Computed values

[r2SCAN+rVV10] β-Si3N4(0001) with 6.0 NH2 and 6.0 NH per nm², reaction B-N-H* + AlMe3 → B-N-AlMe2* + CH4 (next cycle's ligand exchange; following N-H* + BCl3 → N-BCl2* + HCl and then N-BCl2* + NH3 → N-BCl(NH2)* + HCl and then N-BCl(NH2)* + NH3 → N-B(NH2)2* + HCl; the grafted B is bonded to one NH of the surface), 1.50 nm² cell (remark: charges from the smooth valence density): Bader charge of the reacting N atom at the transition state = -1.82 e, Bader charge of the reacting H atom at the transition state = 0.34 e, Bader charge of the reacting Al atom at the transition state = 2.32 e, Bader charge of the reacting C atom at the transition state = -0.50 e
[r2SCAN + one-dimensional multiphonon theory with HSE06 coupling] rutile titania, Au-on-Ti substitution, net spin 0 μB at charge +1 and 1 μB at charge 0 (remark: one charge is never the lowest (negative U); depends on the cell's size; the host also self-traps holes; a lower state was found; other routes probably dominate; depends on where the coupling is taken; such values missed their lab check badly, and real capture can be far faster): direct multiphonon capture cross-section at 300 K (hole capture at charge 0) = 2.8e-22 cm²
[RPBE on r2SCAN+rVV10 geometries] single Nb atom on freestanding pristine monolayer PtS2 in the 1T phase (remark: the same calculation in r2SCAN+rVV10 missed its lab check; at its deepest site the atom has taken the place of one Pt, which it pushed off): binding energy (at its deepest site, against the free atom, positive if bound) = 5.96 eV
[HSE06 + one-dimensional multiphonon theory] A-type lanthanum(III) oxide, Fe-on-La substitution, net spin 6 μB at charge +3 and 7 μB at charge +2, in a metastable form at charge +3 (remark: the same atoms are lower as another defect; may be a broken-symmetry spin state; the host also self-traps holes; such values missed their lab check badly, and real capture can be far faster): direct multiphonon capture cross-section at 300 K (hole capture at charge +2) = 2e-19 cm², direct multiphonon capture cross-section at 150 K (hole capture at charge +2) = 7.8e-21 cm², direct multiphonon capture cross-section at 450 K (hole capture at charge +2) = 9e-19 cm², direct multiphonon capture coefficient at 300 K (hole capture at charge +2) = 1.6e-12 cm³/s, activation energy of the capture cross-section near 300 K (hole capture at charge +2) = 0.11 eV
[r2SCAN+rVV10] Ga single atom + V_Te(top) + V_Te(bottom), same column, in free-standing 1H-MoTe2 monolayer (remark: this method missed its lab check): energy relative to the free atom (at the transition state for passing through) = -2.16 eV, energy relative to bulk Ga (at the transition state for passing through) = 0.87 eV, energy relative to an adatom on the pristine sheet (at the transition state for passing through) = -0.78 eV
[r2SCAN] amorphous Ga-Zn oxide (Ga:Zn = 1:1), O atom (bonded to 1 Ga and 2 Zn; 3.27 Å from the defect) at interstitial H (charge -1; as a hydroxyl; nearest metals Ga at 2.4 Å, Zn at 2.5 Å, Zn at 2.5 Å, Ga at 2.8 Å and Ga at 3.0 Å) (remark: not checked against measurements; a learned potential made the glass; metals trap two of the electrons; without the cell's charged background, about 0.2 eV higher per unit of positive charge; with the core hole its sign may differ): initial-state O 1s binding-energy shift (relative to its element's mean in the defect-free film) = 0.30 eV, initial-state O 1s binding-energy shift (relative to the same atom without the defect) = 0.03 eV
[r2SCAN on HSE06 geometries] baddeleyite (zirconium oxide), Co-on-Zr substitution, charge -2, spin 3/2, about C1 symmetry, nucleus: O with 3 Zr at 2.11 to 2.21 Å and 1 Co at 2.23 Å, 2.23 Å from the atom with the most spin (remark: in a test radical the isotropic part was over 25% off the all-electron value): isotropic ¹⁷O hyperfine coupling a = -10.6 MHz, axial ¹⁷O hyperfine coupling b (A∥ = a + 2b) = -2.24 MHz
[r2SCAN] zinc telluride [F-43m, No. 216], substitutional Na on the Zn site at the Te-core 30° Shockley partial, Burgers vector 1/6⟨112⟩, line along ⟨110⟩, glide plane (111), lowest core structure found, one defect per 17.3 Å of line (remark: this method missed its lab check in Si; the core shifts or is rebuilt, so it depends on the defects' spacing; includes the potential of a charged line, which depends on the cell): binding energy to the dislocation (positive if they attract, Fermi level at mid-gap, charge +1 at the core and -1 in the bulk) = 0.14 eV, binding energy to the dislocation (positive if they attract, charge -1) = 0.27 eV
[r2SCAN+rVV10] hydroxylated α-Al2O3(0001) slab carrying 15.3 bridging OH groups per square nanometre, reaction O-ZrCl3* + H2O → O-ZrCl2(OH)* + HCl (co-reactant's ligand exchange; following O-H* + ZrCl4 → O-ZrCl3* + HCl; the grafted Zr is bonded to one O and two OH of the surface), 1.37 nm² cell (remark: not checked against measurements): adsorption energy before reaction (negative if bound) = -0.79 eV, reaction energy (from the separated reactants to the separated products) = 0.40 eV, reaction energy (from the separated reactants to the adsorbed products, before desorption) = -0.17 eV, desorption energy of the gaseous product = 0.57 eV
[r2SCAN] cubic BN (F-43m) doped with Cd on 6.25% of the B sites (5.3×10²¹ cm⁻³), periodic array of neutral dopants, at the undoped r2SCAN lattice, no spin-orbit coupling (remark: not checked against measurements; its carriers are neither clearly free nor bound; the valence band edge is ill-defined): calculated mean energy of the second-lowest minority-spin impurity band in the gap (above the valence band edge) = 0.62 eV, calculated bottom of the second-lowest minority-spin impurity band in the gap (above the valence band edge) = 0.46 eV, calculated top of the second-lowest minority-spin impurity band in the gap (above the valence band edge) = 0.94 eV, filling of the second-lowest minority-spin impurity band in the gap = 52 %, share on Cd of the second-lowest minority-spin impurity band in the gap = 21 %, share on Cd's neighbors of the second-lowest minority-spin impurity band in the gap = 44 %
[PBEsol on HSE06 geometries] non-crystalline Al2O3 layer over a non-crystalline In3GaZn2O8 underlayer, Ti on In's site with added H (charge +2; 1.9 Å into the amorphous In3GaZn2O8 from the interface; nearest its centre are O at 1.9 Å, H at 2.0 Å and Ti at 2.0 Å) in a stack (remark: atoms' shifts narrowly missed their lab check; one small model of the interface): initial-state O 1s binding-energy shift caused by the defect (one atom 1.9 Å from the defect's centre) = 0.41 eV, initial-state O 1s binding-energy shift caused by the defect (one atom 2.4 Å from the defect's centre) = 0.34 eV, initial-state O 1s binding-energy shift caused by the defect (one atom 2.5 Å from the defect's centre, the lower in value of 2 sorts there) = 1.06 eV, initial-state O 1s binding-energy shift caused by the defect (one atom 2.5 Å from the defect's centre, the higher in value of 2 sorts there) = 1.74 eV, initial-state O 1s binding-energy shift caused by the defect (one atom 2.6 Å from the defect's centre) = 0.34 eV, initial-state Zn 2p binding-energy shift caused by the defect (one atom 2.6 Å from the defect's centre) = 0.57 eV
[r2SCAN] polar orthorhombic ZrO2 (space group Pca2_1) with 6.25% of the cations replaced by La and 3.12% of the anions replaced by F, stress-free, one quasi-random Zr30La2O62F2 cell, uniform polarization reversal through the tetragonal structure (remark: not checked against measurements): switching barrier = 37.0 meV per formula unit, energy of the reversed state relative to the start, with the dopants left in place = 13.6 meV per formula unit, spontaneous polarization (half the charge switched along c) = 45.6 μC/cm²